Calculated properties

compound; space group; system; theory; result
Mg₃FeO₄; C2/m, #12; -; r2SCAN+U+rVV10; ΔEf -2.64 eV atom⁻¹
Ir₂ZrIn; I4/mmm, #139; -; r2SCAN, quasi-harmonic to first order; "r²SCAN orientation-averaged coefficient of linear thermal expansion at 300 K 8.1 ppm/K; average linear thermal expansion coefficient from 300 to 1000 K calculated with r2SCAN 8.4 ppm/K; thermodynamic Gruneisen parameter γth at T = 300 K from the r2SCAN meta-GGA 2.17; αV BT (300 K, r²SCAN) 5.08 MPa/K"
AuSbSO₂F₆; P2₁/c, #14; -; r2SCAN; computed energy band gap 1.80 eV
HoBiTe₃; R3m, #160; -; r2SCAN+rVV10; volume 34.2 A^3/atom
Pd₄Te; Fdd2, #43; -; r2SCAN; "shear modulus μ 22 GPa; modulus of elasticity in tension 62 GPa"
CdSnSbAs; Cc; -; r2SCAN+rVV10; ΔEf -0.11 eV atom⁻¹
Bi16Zr7GeO40; Cm; -; r2SCANh; ΔEf -2.02 eV atom⁻¹
ZnSb2Te4; R-3m; -; r2SCAN+rVV10; volume 30.0 A^3/atom
NiCu₈; I4/mmm, #139; -; r2SCAN; "shear modulus μ 63 GPa; modulus of elasticity in tension 168 GPa"
α-Y₂Si₂O₇; -; Si-site N; the study of a defect in HSE06 (with r2SCAN's lattice and size correction); "HSE06 donor charge transition level below the conduction band minimum 3.22 eV; defect acceptor ionization energy EA − EV calculated with HSE06 3.33 eV; distance of the deepest charge transition level from the closer band edge, calculated with HSE06 3.22 eV"
(111) W₇Mo₂₄Cr surface; Fm3̄m, #225; spin polarization neglected; r2SCAN; surface energy per unit area 3.29 J m⁻²
MgZr₁₅Si₁₆; Cm, #8; -; r2SCAN; volume 17.7 A^3/atom